Task: estimate the result of a mean-field microkinetic model on rev-vdW-DF2 (worse than guessing on published processes) for AB-type thermal ALD of Rh on Rh(211) (A = Rh(EtCp)(COD), B = H2) (doses: 10 Pa for 2 s then 100 Pa for 10 s, with 5 s purges, cod: 1,5-cyclooctadiene) (remark: this model missed its lab check; every site acts as a step edge in the model; the precursor already loosens a ligand as it lands; the model has no sink for the precursor's carbon, so any that stays limits growth; self-limited growth; the cycles swing, perhaps falsely, and their mean is taken).
Answer: net GPC (Rh, 300 °C) 0.82 atoms/nm²